First-principles data

r²SCAN+rVV10 gives TaTlO₂I₂ (P4/mmm) a lowest optic-mode frequency ω_opt,min of -110 1/cm and a highest Γ-point phonon frequency including LO–TO splitting of 628 1/cm.
DFT-r2SCAN predicts that calcium lead sulfide (CaPbS₂) (R3̄m) has a lowest optic-mode frequency ω_opt,min of 67 1/cm, a lowest IR-active phonon frequency of 67 1/cm and a width of the negative-permittivity region between 30 and 330 cm⁻¹ of 83 1/cm.
r²SCAN+D4 predicts that monoclinic AlNbO4 (C2/m) has a lowest optic-mode frequency ω_opt,min of 125 1/cm, a highest Γ-point phonon frequency including LO–TO splitting of 1047 1/cm, a total width Δω of the hyperbolic spectral ranges of 612 1/cm and a lowest IR-active phonon frequency of 223 1/cm.
r²SCAN+rVV10 gives silicon dicarbodiimide (P4̄) a lowest optic-mode frequency ω_opt,min of 135 1/cm, a highest Γ-point phonon frequency including LO–TO splitting of 2346 1/cm and a total width Δω of the hyperbolic spectral ranges of 339 1/cm.
r²SCAN+rVV10 gives HfClF₃ (Cmcm) a lowest optic-mode frequency ω_opt,min of -63 1/cm and a highest Γ-point phonon frequency including LO–TO splitting of 580 1/cm.
r²SCAN+D4 predicts that BiLi₃Se₂Br₂ (P3m1) has a lowest optic-mode frequency ω_opt,min of 21 1/cm, a highest Γ-point phonon frequency including LO–TO splitting of 398 1/cm, a total width Δω of the hyperbolic spectral ranges of 114 1/cm and a lowest IR-active phonon frequency of 21 1/cm.
r²SCAN+rVV10 predicts that thallium platinum selenide (TlPt₂Se₃) (P3̄m1) has a lowest optic-mode frequency ω_opt,min of 54 1/cm, a highest Γ-point phonon frequency including LO–TO splitting of 227 1/cm and a Tl vibrational wavenumber (in phase with its own images) of 63 1/cm.
r²SCAN+rVV10 predicts that rubidium platinum selenide (Rb₂PtSe₂) (Immm) has a lowest optic-mode frequency ω_opt,min of 52 1/cm and a highest Γ-point phonon frequency including LO–TO splitting of 230 1/cm.